Simulation summary

With HSE06 hybrid DFT, we obtain for Ge₄Sn₃C in Pm, no. 6 a formation energy of 0.38 eV per atom.

With DFT (PBEsol), we obtain for CdSnS2 in P4/mmm a formation energy of -0.49 eV per atom.

With DFT (PBEsol), we obtain for InAl₃AsBi₃ in Amm2, no. 38 a formation energy of 0.02 eV per atom.

With BLYP, we obtain for LaNaOS in P4/nmm (remark: doubtful: it includes the strain energy of another functional's geometry) a formation energy of -2.44 eV per atom.

With PET-OMat-S (machine-learned potential), we obtain for Au₂InSnSb₂ in R3m, no. 160 a formation energy of -0.09 eV per atom.

With r2SCAN+D3(BJ)-ATM, we obtain for K2TeO4 in I-42m a formation energy of -1.48 eV per atom.

Calculations on Sc₂SnSe in R3̄m, no. 166 with DFT-LDA yield a formation energy of -1.21 eV per atom.

Calculations on La₃H₃I₂ClBr₃ in Cm, no. 8 with HSE06+D3(BJ) yield a formation energy of -1.91 eV per atom.